Computed values

| Formula | Symmetry | Method | Remark | Energy of mixing from Sc5SnSe4 and Sc5SiSe4 in the I4/m structure [meV/atom] |
|---|---|---|---|---|
| Sc10SnSiSe8 | P4/m | WC | doubtful: it includes the strain energy of another functional's geometry | 0.655 |